Simulation summary

At the G0W0@ωB97X-D3(BJ)//ωB97X-D3(BJ) level, gaseous Si(GeH3)Cl3 (name: trichloro(germyl)silane) (remark: not checked against measurements) shows an ionization energy of occupied level 10, counted from the highest, degenerate levels grouped of 25.4 eV and an ionization energy of occupied level 11, counted from the highest, degenerate levels grouped of 26.5 eV.